Computed values

Formula	Symmetry	Method	Remark	Result
CeNi2Si	R-3m, No. 166	r²SCAN	-	maximum local moment m_max 0.80 μB; magnetisation μ0M 0.00 T; magnitude of the spin polarization at the Fermi level 0.0 %; min(E_non-FM) − EFM -4.9 meV per magnetic atom
TiCuGa	P6_3/mmc, No. 194	r²SCAN	the magnetic order is undecided	maximum local moment m_max 0.55 μB; magnetisation μ0M 0.00 T; magnitude of the spin polarization at the Fermi level 0.0 %; min(E_non-FM) − EFM -4 meV per magnetic atom
Th4MoRuC4	Cmmm, No. 65	r²SCAN	-	maximum local moment m_max 0.57 μB; magnetisation μ0M 0.00 T; magnitude of the spin polarization at the Fermi level 0.0 %; min(E_non-FM) − EFM -20 meV per magnetic atom
MoAl3	Immm	r²SCAN	-	maximum local moment m_max 0.52 μB; magnetisation μ0M 0.00 T; magnitude of the spin polarization at the Fermi level 0.0 %; min(E_non-FM) − EFM -14 meV per magnetic atom
EuTaN2	R-3m, No. 166	r²SCAN	the magnetic order is undecided	maximum local moment m_max 6.53 μB; magnetisation μ0M 0.00 T; magnitude of the spin polarization at the Fermi level 0.0 %; min(E_non-FM) − EFM -2 meV per magnetic atom
MnCl3	R-3c, No. 167	r²SCAN+rVV10	-	maximum local moment m_max 4.00 μB; magnetisation μ0M 0.55 T; min(E_non-FM) − EFM 31 meV per magnetic atom
TiIn7	Amm2, No. 38	r²SCAN	-	maximum local moment m_max 1.15 μB; magnetisation μ0M 0.08 T; magnitude of the spin polarization at the Fermi level 1 %; min(E_non-FM) − EFM 27.2 meV per magnetic atom
KBaCo2O4	I-4, No. 82	r²SCAN+U	-	maximum local moment m_max 2.79 μB; magnetisation μ0M 0.10 T; min(E_non-FM) − EFM -117 meV per magnetic atom
Rh2IrH2	I4/mmm, No. 139	r²SCAN	-	maximum local moment m_max 0.48 μB; magnetisation μ0M 0.32 T; magnitude of the spin polarization at the Fermi level 32 %; min(E_non-FM) − EFM 5 meV per magnetic atom
La3Y3Ir2	P2_1/m, No. 11	r²SCAN	-	maximum local moment m_max 0.07 μB; magnetisation μ0M 0.05 T; magnitude of the spin polarization at the Fermi level 6 %
Ac2Cu	R-3m, No. 166	r²SCAN	-	maximum local moment m_max 0.24 μB; magnetisation μ0M 0.00 T; magnitude of the spin polarization at the Fermi level 0.0 %
LiCu5Be(BF4)F12	P-1, No. 2	r²SCAN+rVV10	the magnetic order is undecided	maximum local moment m_max 0.76 μB; magnetisation μ0M 0.04 T; min(E_non-FM) − EFM -17 meV per magnetic atom
NbMnCo2	Fm-3m	r²SCAN	-	maximum local moment m_max 3.57 μB; magnetisation μ0M 1.33 T; magnitude of the spin polarization at the Fermi level 87 %; min(E_non-FM) − EFM 100 meV per magnetic atom
Bi2Ti2Po2S3	P-6m2, No. 187	rev-vdW-DF2	-	maximum local moment m_max 0.45 μB; magnetisation μ0M 0.00 T; magnitude of the spin polarization at the Fermi level 0.0 %; min(E_non-FM) − EFM -17 meV per magnetic atom
cubic double perovskite Sr2CrMoO6	-	r²SCAN	-	maximum local moment m_max 2.19 μB; magnetisation μ0M 0.20 T; magnitude of the spin polarization at the Fermi level 100 %; min(E_non-FM) − EFM 144 meV per magnetic atom
ThFe2SiC	Cmcm	r²SCAN	-	maximum local moment m_max 2.09 μB; magnetisation μ0M 0.00 T; magnitude of the spin polarization at the Fermi level 0.0 %; min(E_non-FM) − EFM -104 meV per magnetic atom